Computed values

RbAgThSe3 (#63), calculated at 300 K
functional: r²SCAN+rVV10
median group velocity of heat-carrying phonons along the direction of highest thermal conductivity: 1.3 km s⁻¹
median lifetime of the phonons responsible for heat conduction along the easiest heat-flow direction: 13 ps

breyite (CaSiO3) (#2), p-type conduction
functional: HSE06 + spin-orbit coupling
Seebeck coefficient S at T = 300 K and doping concentration 1e+18 cm⁻³: 713 μV/K
Seebeck coefficient S at T = 300 K and doping concentration 1e+19 cm⁻³: 514 μV/K
Seebeck coefficient S at T = 300 K and doping concentration 1e+20 cm⁻³: 316 μV/K
Seebeck coefficient S at T = 300 K and doping concentration 1e+21 cm⁻³: 116 μV/K

ZnGa2SiAs4 (#121)
functional: HSE06 + spin-orbit coupling
intrinsic carrier conc. (T = 900 K): 1.8e+15 per cm³

BaSr2As4 (#43), electron transport
functional: HSE06 + spin-orbit coupling
maximum power factor per unit relaxation time (PF/τ) for Seebeck magnitudes ≥ 100 μV/K at 300 K: 4.9 ×10¹⁰ W/(m K² s)
maximum power factor per unit relaxation time (PF/τ) for Seebeck magnitudes ≥ 100 μV/K at 600 K: 18 ×10¹⁰ W/(m K² s)

KZn(CO3)F (P-6c2), electrons
functional: r²SCAN + spin-orbit coupling
peak τ-scaled power factor σS²/τ at 300 K: 3.2 ×10¹⁰ W/(m K² s)
peak τ-scaled power factor σS²/τ at 600 K: 8.9 ×10¹⁰ W/(m K² s)
peak τ-scaled power factor σS²/τ at 900 K: 16 ×10¹⁰ W/(m K² s)

Sr3La(CN2)2F5 (#8)
functional: r2SCAN
C46: 0.6 GPa

Ca3Mo2O7 (#9), calculated at 600 K
functional: r²SCAN+U
frequency at 50% cumulative lattice thermal conductivity: 71 1/cm
frequency at 90% cumulative lattice thermal conductivity: 212 1/cm

Cu3Ni(OH)6Cl2 (R-3m)
functional: r²SCAN+U
phonon contribution to the Helmholtz free energy (T = 50 K): 143 meV/atom
phonon contribution to the Helmholtz free energy (T = 100 K): 142 meV/atom
phonon contribution to the Helmholtz free energy (T = 200 K): 134 meV/atom
phonon contribution to the Helmholtz free energy (T = 298 K): 120 meV/atom
phonon contribution to the Helmholtz free energy (T = 600 K): 48 meV/atom
phonon contribution to the Helmholtz free energy (T = 1000 K): -94 meV/atom

ZnBeSi2N4 (#82)
functional: r2SCAN
remark: without LO-TO splitting
top zone-centre optical mode: 895 1/cm

serrabrancaite (MnPO4·H2O)
functional: r²SCAN+U
magnetic moment: 0.00 μB/atom

CsAsOF4 (#14)
functional: r2SCAN
phonon contribution to the Helmholtz free energy (T = 50 K): 59 meV/atom
phonon contribution to the Helmholtz free energy (T = 100 K): 55 meV/atom
phonon contribution to the Helmholtz free energy (T = 200 K): 39 meV/atom
phonon contribution to the Helmholtz free energy (T = 298 K): 15 meV/atom
phonon contribution to the Helmholtz free energy (T = 600 K): -94 meV/atom
phonon contribution to the Helmholtz free energy (T = 1000 K): -295 meV/atom

Ba3HfTi2O9 (#164), p-type conduction
functional: HSE06 + spin-orbit coupling
Seebeck coefficient S at T = 600 K and doping concentration 1e+18 cm⁻³: 811 μV/K
Seebeck coefficient S at T = 600 K and doping concentration 1e+19 cm⁻³: 613 μV/K
Seebeck coefficient S at T = 600 K and doping concentration 1e+20 cm⁻³: 415 μV/K
Seebeck coefficient S at T = 600 K and doping concentration 1e+21 cm⁻³: 218 μV/K

SrLaMgTaO6 (#7)
functional: r2SCAN
frequency of the strongest IR mode: 267 1/cm
infrared intensity I_IR of the strongest IR-active phonon: 862 km/mol
total IR intensity: 9454 km/mol
frequency of the highest polar LO mode: 784 1/cm

MnSe3O9 (#9)
functional: r²SCAN+U and HSE06
ion-clamped dielectric constant: 2.92
ε_ion: 4.75
refr. index: 1.71
Δn: 0.050
reflectance R (hν < E_g): 0.068
α_e: 19.1 Å³ per formula unit

CdZnTe2 (Cm)
functional: r²SCAN+rVV10
phonon contribution to the Helmholtz free energy (T = 50 K): 19 meV/atom
phonon contribution to the Helmholtz free energy (T = 100 K): 12 meV/atom
phonon contribution to the Helmholtz free energy (T = 200 K): -17 meV/atom
phonon contribution to the Helmholtz free energy (T = 298 K): -58 meV/atom
phonon contribution to the Helmholtz free energy (T = 600 K): -226 meV/atom
phonon contribution to the Helmholtz free energy (T = 1000 K): -510 meV/atom

RuBi4I2 (#87), p-type conduction
functional: HSE06 + spin-orbit coupling
Seebeck coefficient S at T = 600 K and doping concentration 1e+18 cm⁻³: 670 μV/K
Seebeck coefficient S at T = 600 K and doping concentration 1e+19 cm⁻³: 528 μV/K
Seebeck coefficient S at T = 600 K and doping concentration 1e+20 cm⁻³: 329 μV/K
Seebeck coefficient S at T = 600 K and doping concentration 1e+21 cm⁻³: 121 μV/K

In3Ga2F9 (#167)
functional: HSE06
ion-clamped dielectric constant: 3.03
refr. index: 1.74
Δn: 0.040
reflectance R (hν < E_g): 0.073
α_e: 22.2 Å³ per formula unit

InAlSb2 (I-42d), electrons
functional: r²SCAN + spin-orbit coupling
remark: The undoped crystal's own electrons and holes change the coefficient by 10 μV/K or more up to 10¹⁸ per cm³ at 900 K, and the second set's often at heavier doping and lower temperature too. Those values hang on the gap, and on giving electrons and holes the same relaxation time. r2SCAN usually makes a gap too narrow. HSE06 gives these bands a gap of 1.15 eV
maximum power factor per unit relaxation time (PF/τ) for Seebeck magnitudes ≥ 100 μV/K at 300 K: 13 ×10¹⁰ W/(m K² s)
maximum power factor per unit relaxation time (PF/τ) for Seebeck magnitudes ≥ 100 μV/K at 600 K: 52 ×10¹⁰ W/(m K² s)

Ba(ClO4)2·3H2O (P63/m), electrons
functional: r²SCAN + spin-orbit coupling
Seebeck coefficient S at T = 900 K and doping concentration 1e+18 cm⁻³: -560 μV/K
Seebeck coefficient S at T = 900 K and doping concentration 1e+19 cm⁻³: -364 μV/K
Seebeck coefficient S at T = 900 K and doping concentration 1e+20 cm⁻³: -179 μV/K

RhSF (#156)
functional: r²SCAN+rVV10 and r²SCAN
frequency of the strongest IR mode: 254 1/cm
infrared intensity I_IR of the strongest IR-active phonon: 701 km/mol
total IR intensity: 838 km/mol
frequency of the highest polar LO mode: 472 1/cm

ordered MgTe0.5Se0.5 (#122), p-type conduction
functional: HSE06 + spin-orbit coupling
Seebeck coefficient S at T = 600 K and doping concentration 1e+18 cm⁻³: 685 μV/K
Seebeck coefficient S at T = 600 K and doping concentration 1e+19 cm⁻³: 487 μV/K
Seebeck coefficient S at T = 600 K and doping concentration 1e+20 cm⁻³: 297 μV/K
Seebeck coefficient S at T = 600 K and doping concentration 1e+21 cm⁻³: 132 μV/K

TiSnO4 (#119)
functional: HSE06
ion-clamped dielectric constant: 4.40
refr. index: 2.10
Δn: 0.036
reflectance R (hν < E_g): 0.126
α_e: 9.60 Å³ per formula unit

CsHoSiS4 (P212121), at 300 K
functional: r²SCAN+rVV10
lattice heat conductivity: 1.0 W m-1 K-1
κ_L (isotopically pure): 1.0 W m-1 K-1
lattice thermal conductivity at a grain size of 100 nm: 0.86 W m-1 K-1
lattice thermal diffusivity (D_lat): 0.74 mm²/s
volumetric specific heat at constant volume: 1.40 MJ/(m³ K)
C_v-weighted anharmonic phonon linewidth as % of frequency: 2.1

KAsO2 (#57), p-type conduction
functional: HSE06 + spin-orbit coupling
remark: The holes are so heavy that they may hop rather than move in bands, which the calculation assumes
Seebeck coefficient S at T = 600 K and doping concentration 1e+18 cm⁻³: 836 μV/K
Seebeck coefficient S at T = 600 K and doping concentration 1e+19 cm⁻³: 637 μV/K
Seebeck coefficient S at T = 600 K and doping concentration 1e+20 cm⁻³: 439 μV/K
Seebeck coefficient S at T = 600 K and doping concentration 1e+21 cm⁻³: 242 μV/K